{"formula": "SrRh2As2(101) surface", "sg": "I4/mmm", "case": "7.6 Å thick", "xc": "r2SCAN meta-GGA", "average DOS within approximately ±0.2 eV of the Fermi level [states/eV per atom]": 0.291}
{"formula": "Mn3V2PtC2", "sg": "Cm", "xc": "r2SCAN meta-GGA", "remark": "doubtful", "isotropic aggregate V_P [km/s]": 5.282, "transverse sound velocity v_t of the polycrystalline aggregate [km/s]": 3.392, "Debye characteristic temperature from elastic data [K]": 495.5}
{"formula": "Fe5WSi4", "sg": "P4/mmm", "xc": "DFT (PBEsol)", "incompressibility [GPa]": 275}
{"formula": "MnCoO4(110) surface", "sg": "Imma", "case": "4.0 Å thick", "xc": "DFT (PBEsol)", "total magnetic moment per atom [μ_B/atom]": 0.33}
{"formula": "La2In3Al", "sg": "Fmmm", "case": "Zr substituting for La (14-fold site), 1 in 12", "xc": "BEEF-vdW", "remark": "doubtful: it includes the strain energy of another functional's geometry", "substitution energy [eV]": 1.45}
{"formula": "tristrontium aluminate", "sg": "I4/mmm", "xc": "TASK", "electron effective mass m* [mₑ]": 1.18}
{"formula": "Fe4Ir3Ni", "sg": "C2/m", "xc": "DFT (PBEsol)", "remark": "not the ground state", "a-axis lattice constant [angstrom]": 5.200, "b [angstrom]": 5.198, "c-axis lattice parameter [angstrom]": 7.631}
{"formula": "Sc4Ru2GaSn", "sg": "R-3m", "case": "cadmium dopant on a gallium site, 1 out of 4", "xc": "optB86b-vdW", "remark": "doubtful: it includes the strain energy of another functional's geometry", "substitution energy [eV]": 0.84}